triclinic NaScGeBr3Cl3 (P1) by r²SCAN -> formation energy -1.71 eV per atom
trigonal AgNiSb2 (P-3m1) by GGA-PBEsol -> formation energy -0.14 eV per atom
Ta3Fe3Ni3AlGa2 (Imm2) by HSE (remark: doubtful: it includes the strain energy of another functional's geometry) -> formation energy -0.26 eV per atom
tetragonal Sc2AuAg3 (P4mm) by r²SCAN -> formation energy -0.47 eV per atom